crystal	symmetry	case	method	calculated band gap [eV]
MgZnSn2O6	R3	+1.5% biaxial strain parallel to (0001)	PBE0@PBE	4.34
AlTaO4	I-4m2	-	DFT-PBE	2.33